formula, case, theory, remark, isotropic part of the ¹¹⁵In hyperfine interaction [MHz], anisotropic ¹¹⁵In hyperfine interaction constant b (A∥ = a + 2b) [MHz]
c-indium oxide, "Tc incorporated on the In sublattice, charge +1, spin 3/2, on the In site with 6 O at a mean 2.18 Å, about S6 symmetry, nucleus: In with 6 O at 2.12 to 2.22 Å, 3.84 Å from the atom with the most spin, mean of 6 alike", HSE, the isotropic part lacks core polarization, 14.8, 0.70